Calculated properties

Q: What does HSE06@PBE give for Ge3P4 in P31c?
A: The calculated electronic band gap is 0.57 eV.

Q: What does DFT-PBEsol give for AgFeInPd in F-43m?
A: The density of states at the Fermi level is 0.679 states/eV per atom, the average band velocity magnitude at EF is 4.076 10⁵ m/s, the electron spin polarization in an energy window around EF is -52.60 % and the maximum site-projected spin moment is 3.074 μ_B.

Task: estimate the DFT-PBE result for HMo in P4_2/mmc.
Answer: DOS near EF (about ±0.2 eV) 0.573 states/eV per atom and average band velocity magnitude at EF 4.800 10⁵ m/s

Q: What does HSE06@PBE give for pyrochlore yttrium hafnate in Fd-3m (at a pressure of 4 GPa)?
A: The calculated Eg^dir is 4.876 eV.

Task: estimate the DFT-r2SCAN result for Ag6GeCrS8 in Pm (+2% biaxial strain in the (010) plane).
Answer: calculated Eg^dir 0.488 eV

Q: What does LAK give for AlBiO6Pb2 in P4/mmm?
A: The enthalpy of formation is -1.62 eV atom⁻¹.

Q: What does PW91 give for GeSi in Imm2 (uniaxially strained by -1.6% along [100])?
A: The hole effective mass (harmonic mean over directions) is 0.147 m0.

Task: estimate the DFT-PBE result for Br3Cs2I3Sn2 in Pmmm (-1.5% (001) biaxial strain).
Answer: longest center-to-vertex distance in the Cs coordination polyhedron 4.487 angstrom and strain component in the direction normal to (001) 0.460 %

Q: What does revPBE give for FeMgO2 in C2/m (remark: not the ground state)?
A: The enthalpy of formation is -1.80 eV atom⁻¹.

Task: estimate the vdW-DF-C09 result for Ag4Cd3Sc in Im-3m (lattice fixed to that of Mg3ScAg4).
Answer: calculated electronic band gap 0.00 eV

Measurements on AgCl (Fm-3m) find a static permittivity of 12.3 (cerargyrite).
Q: What does DFT (LDA) give for rock-salt AgCl in Fm-3m?
A: The εs is 11.3.

Q: What does DFT-PBEsol give for hexagonal close-packed molybdenum?
A: The DOS near EF (about ±0.2 eV) is 1.317 states/eV per atom, the average band velocity magnitude at EF is 5.145 10⁵ m/s and the energy relative to bcc is 454.8 meV/atom.